Calculated properties

## a-InGaZnO4, In atom (bonded to 6 O; 3.62 Å from the defect) at an O vacancy (charge +2; the missing O was bonded to 2 Ga and 1 Zn; nearest metals Zn at 1.9 Å, Ga at 2.1 Å, Ga at 2.7 Å, In at 3.6 Å and Ga at 3.8 Å)
LAK on r²SCAN geometries results
remark: such values missed their lab check, which had only other elements; a learned potential made the glass; includes a lasting rearrangement of the glass
C_Q (e²qQ/h) of ¹¹⁵In: -310 MHz

## AlN (P63mc), ordered alloy with B on 1 of 6 Al sites, wurtzite structure, neutral Al5BN6 cell of symmetry P31m, in tension along [0001], other stresses relaxed
RPBE results
true axial stress σt under 8.8% tensile strain: 25.1 GPa
true axial stress σt under 9.1% tensile strain: 24.7 GPa
true axial stress σt under 9.4% tensile strain: 19.2 GPa
true axial stress σt under 10% tensile strain: 15.4 GPa

## reaction cyclo[CH2CH2CHCHCH]* → CpH* + H* on Ni/Si-terminated NiSi(010) (axes b < a < c)
harmonic transition-state theory on RPBE//rev-vdW-DF2 results
log10(k1/s⁻¹), forward step, T = 200 °C: 7.9
log10(k1/s⁻¹), forward step, T = 300 °C: 8.8
log10(k1/s⁻¹), forward step, T = 400 °C: 9.4
common logarithm of the rate constant of the back reaction in s⁻¹ per site, at 300 °C and unit coverages: 6.3

## La-doped layered hexagonal Al0.75Sc0.25N (16.7% of cation sites, layers held flat), film constrained in plane to the (0001) net of the wurtzite phase, equibiaxial strain -2%, alloy modeled by one Al28Sc12La8N48 SQS
HSE06 on r²SCAN+rVV10 geometries results
remark: this method missed its lab check
calculated band-gap energy (counting any defect levels): 2.82 eV

## c-BP, Zr incorporated on the B sublattice, 1E20 defects/cm3 of charge +1, Zr relaxes away from the ideal site, phonon scattering by carriers not included
HSE06 (partly with r²SCAN force constants) + T-matrix and Boltzmann transport results
remark: the same calculation in r2SCAN missed its lab check on dopants that give free carriers; from a small supercell, whose images affect the defect strongly
lattice thermal conductivity at 300 K with a boundary scattering length of 20 nm: 24.2 W/(m K)
lattice thermal conductivity at 300 K with a boundary scattering length of 100 nm: 47.2 W/(m K)
lattice thermal conductivity at 300 K with a boundary scattering length of 1000 nm: 71.7 W/(m K)

## ferroelectric LiTaO3 (R3c), interstitial F, with the pure elements as reservoirs
r²SCAN with HSE06 band edges results
remark: a lower state may be missing; not checked against measurements
defect formation enthalpy with the Fermi energy at midgap: -0.51 eV
defect charge state q (EF at midgap): -1 e

## clean Si0.25Ge0.75(001)-2×1, gain peak (mostly the symmetric Si-H stretch of SiH2 bonded to two Si) in the infrared difference spectrum (after less before, reacting groups only, field normal to the surface, 20 cm-1 line width) of the step Si2H6(g) → Si2H5* + H* (at the two atoms of one dimer (bare Si and bare Si)), A_cell = 2.5 nm²
r²SCAN+rVV10 results
remark: the product may have lower forms
harmonic vibrational frequency: 2175 cm-1

## Mo (No. 229), defect pair of aluminum and off-center fluorine, each replacing one molybdenum atom,, supercell with 108 lattice sites
DFT (r2SCAN) results
remark: this method missed its lab check on indium's pairs in Cu and Ag; may include binding to the vacancy beside F
binding energy of the lowest-energy configuration found (positive = attractive): 0.236 eV

## m-HfO2, O monovacancy, charge -1, spin 1/2, on the O site with 4 Hf at a mean 2.20 Å, about C1 symmetry, nucleus: O with 4 Hf at 2.12 to 2.24 Å, 3.91 Å from the atom with the most spin
hybrid DFT (HSE06) results
¹⁷O isotropic hyperfine coupling constant: -4.35 MHz
¹⁷O anisotropic hfi parameter (A∥ − a)/2: -4.00 MHz
CQ(¹⁷O): -1.46 MHz
quadrupolar asymmetry parameter ηQ: 0.11
spin density integrated over the atom's Voronoi cell: 0.056 electrons
s-orbital spin population in the atom's PAW sphere: 0.001 electrons

## bare Pt(111) facet, reaction RuCp2 → Ru(C5H5)* + C5H5* (dissociative adsorption), lateral cell area of 1.07 nm²
RPBE//r²SCAN+rVV10 results
remark: r2SCAN+rVV10 missed its lab check on barriers; a higher saddle may lie on the way; its electronic state is in doubt; the saddle covers only a later part of the step
Ea from the start of the path: 0.22 eV
TS energy vs. separated reactants: 1.10 eV
activation energy of the reverse reaction: 0.91 eV
overall barrier height, largest energy difference between any state and a later, higher one: 1.10 eV

## p(2×2) asymmetric-dimer reconstruction of clean Si(100), N atom (bonded to 2 C and Si, and to Si of the surface) of intact adsorbed SiMe3(NMe2), adsorption density 0.85 nm⁻²
PBEsol ΔSCF on r²SCAN+rVV10 geometries results
remark: not checked against measurements
N 1s BE shift referenced to N attached to 2 C and one Si in TMSDMA vapor: 1.56 eV

## Y-doped wurtzite Zn0.67Mg0.33O with Y on 12.5% of cation sites and charge-compensating vacancies on 6.25% of cation sites, fully relaxed, single Zn23Mg16Y6O48 SQS
r²SCAN+rVV10 results
average Born dynamical charge of Zn transverse to the c axis: 2.00 e
average Born effective charge of Zn, ∥ c: 2.02 e
average Born dynamical charge of Mg transverse to the c axis: 1.88 e
average Born effective charge of Mg, ∥ c: 2.04 e
average Born dynamical charge of Y transverse to the c axis: 3.45 e
average Born effective charge of Y, ∥ c: 3.58 e

## Sc3MgRu2 (No. 123)
r²SCAN + spin-orbit coupling results
remark: not checked against measurements
a-axis Drude plasma energy squared: 20.6 eV²
ħ²ω_p² (Drude, E ∥ c): 24.6 eV²

## surface reaction CH3(a) → CH2(a) + H(a) on the Si termination of hexagonal MoSi2(10-11)
optB88-vdW//rev-vdW-DF2 results
remark: not checked against measurements
ΔE_rxn (species adsorbed separately): -0.03 eV

## SiCH3 adsorbed on Ir(111)
rev-vdW-DF2 results
net Bader charge of the adsorbate: 1.26 e
work function change upon adsorption at one adsorbate per 1.03 nm²: -0.72 eV
ω_max of the adsorbate (harmonic): 3034 cm-1

## asymmetric 35.4° grain boundary (1 -4 1)/(-11 -4 5) (Σ27) in L12 Al3Sc
DFT (r2SCAN) results
ΔV/A: 0.44 angstrom
minimum Al-Al distance: 2.54 angstrom
d_min(Al-Sc): 2.73 angstrom
minimum Sc-Sc distance: 3.22 angstrom

## gas-phase dissociative electron attachment e⁻ + EtSH → C2H5 + SH⁻, parent molecule: ethanethiol
B2GP-PLYP-D3(BJ)//ωB97X-D3(BJ) results
remark: not checked against measurements
thermodynamic energy threshold E_thr at 0 K: 0.84 eV

## electron-impact cracking of ZrCl3(O2CH) gas to ZrCl2(O2CH)⁺ + Cl + 2e⁻
r²SCAN-D4//ωB97X-D3(BJ) results
remark: not checked against measurements
thermodynamic energy threshold E_thr at 0 K: 11.76 eV

## Ge(111) whose outermost Ge atoms each hold one H, reaction Ge-H* + MoO2Cl2 → Ge-MoO2Cl* + HCl (ligand exchange on a hydrogen-ended surface), lateral cell area of 1.25 nm²
transition-state theory on HSE06-D3(BJ)//r²SCAN+rVV10 results
remark: not checked against measurements
log10 of the gas-surface reaction rate in s⁻¹ per free site at a reactant gas pressure of 1 Torr and 100 °C: -7.3
log10 of the gas-surface reaction rate in s⁻¹ per free site at a reactant gas pressure of 1 Torr and 200 °C: -5.5
log10 of the gas-surface reaction rate in s⁻¹ per free site at a reactant gas pressure of 1 Torr and 300 °C: -4.3
log10 of the gas-surface reaction rate in s⁻¹ per free site at a reactant gas pressure of 1 Torr and 400 °C: -3.4
log10 of the rate constant in s⁻¹ from the adsorbed state at 100 °C: -2.0
log10 of the rate constant in s⁻¹ from the adsorbed state at 200 °C: 1.1

## amorphous In-Ga-O with In:Ga = 1:1, In atom (bonded to 5 O; 3.15 Å from the defect) at interstitial H (charge -1; as a hydroxyl; nearest metals Ga at 2.6 Å, In at 2.6 Å, In at 2.6 Å, In at 2.7 Å and In at 3.2 Å)
DFT (r2SCAN) results
remark: such values missed their lab check, which had only other elements; a learned potential made the glass; it may ionize in a larger cell; metals trap two of the electrons, and in HSE06 such forms are almost never as stable as charge +1
C_Q (e²qQ/h) of ¹¹⁵In: 320 MHz
ηQ: 0.38

## gaseous Rh(C5Me5), name: (pentamethylcyclopentadienyl)rhodium
B2GP-PLYP-D3(BJ)//ωB97X-D3(BJ) results
remark: the singlet is spin-contaminated, so the true gap is probably about twice this
singlet–triplet electronic energy gap (ES − ET): 0.22 eV

## binding of the C3H3N2⁻ anion to [Ni(H2O)6]²⁺ yielding [Ni(C3H4N2)(OH)(H2O)4]⁺ + H2O in water, ligand, in any protonation state: pyrazole
r²SCAN-D4/SMD//B3LYP-D4 with 12 explicit outer waters results
remark: the same calculation in ωB97M-V/SMD missed its lab check; the method's mean absolute error on like measurements is 1.9 log units
log K for binding at 25 °C: 10.5

## ScAl7N8 (No. 8), Cl incorporated on the N sublattice, atomically ordered alloy, substitution at the 2a Wyckoff site, 4 neighbouring Al atoms, average site–Al distance 1.94 Å
DD-RSH-CAM results
remark: not converged with the cell's size
(0/-1) defect level above the top of the valence band: 5.81 eV
(0/-1) defect level below the bottom of the conduction band: 0.21 eV

## Si4O5N2 (amorphous), one He atom, one amorphous cell, at its Si7N1O6 ring bottleneck, nearest atom 1.94 Å from the center in the gas-free matrix, minimum penetrant–matrix distance He–O 2.20 Å
rev-vdW-DF2 on r²SCAN+rVV10 geometries results
remark: not checked against measurements; a learned potential made the glass
activation energy for permeation, from the gas phase to the top of the easiest path through the glass: 0.69 eV
diffusion energy barrier ΔE_diff (top of the easiest pathway through the glass, with the lowest-energy site as zero): 0.72 eV